Crystal, Space group, System, Method, Remark, Result
GaIr4Fe3, "P4/mmm, tetragonal", -, SevenNet-0 (machine-learned potential), doubtful: it relaxed to a cell whose proportions differ from the given one's by over 8%, lowest optical phonon at the zone centre (negative if imaginary) -39.37 cm⁻¹
IrCdNaH6, "F-43m, cubic", at 7.5 GPa, DFT-LDA, -, volume 8.1 Å³/atom
FrPtF6, R-3m, -, DFT (PBEsol), -, lowest optical phonon at the zone centre (negative if imaginary) 39.26 cm⁻¹
CaHgO2, R-3m, +4.5% uniaxial strain along [11-20], DFT (PBEsol), -, volume 17.4 Å³/atom
GaPt2Ti2Sb, "I-42d, tetragonal", -, DFT (PBEsol), -, elastic constant C13 124.1 GPa; elastic constant C33 209.0 GPa; elastic constant C44 72.87 GPa; Poisson's ratio (Hill average) 0.330; longitudinal speed of sound in a polycrystal 4.779 km/s; transverse speed of sound in a polycrystal 2.410 km/s
Bi4Se4IBr3, "Cm, monoclinic", -, r2SCAN+D3(BJ), -, mean electron effective mass 0.28 m_e
SnCuHf2, "P4/mmm, tetragonal", -, HSE06 hybrid DFT, -, lowest optical phonon at the zone centre (negative if imaginary) 95.27 cm⁻¹
OsCs2O2Cl4, "C2/m, monoclinic", -, r2SCAN meta-GGA, -, computed smallest direct gap 2.040 eV
CuCa2O2Cl, "R-3m, rhombohedral", -, PET-OMAD-S+D3(BJ) (machine-learned potential), -, lowest optical phonon at the zone centre (negative if imaginary) 93.25 cm⁻¹; mean lattice thermal conductivity at 300 K 6.462 W/(m K); lattice thermal conductivity across the c axis at 300 K 6.866 W/(m K); lattice thermal conductivity along the c axis at 300 K 5.654 W/(m K); mean lattice thermal conductivity at 300 K with a single isotope of each element 6.603 W/(m K)
Zn2Mg3S5, "I-4m2, tetragonal", -, DFT (PBEsol), without LO-TO splitting, highest zone-center phonon frequency 420 cm-1
AlNaAsH, "P63mc, hexagonal", at 3 GPa, HSE06 hybrid DFT, -, computed band gap 2.82 eV
Al4Rh3Ru, "P4/mmm, tetragonal", -, HISS, -, volume 12.9 Å³/atom